Calculated properties

At the PET-OMat-S (machine-learned potential) level, the neutral cadmium vacancy (site 3 of 5) in ZnCd5STe5 (space group Pmm2) (24-atom supercell, elemental reference states) shows a defect formation energy of 2.29 eV.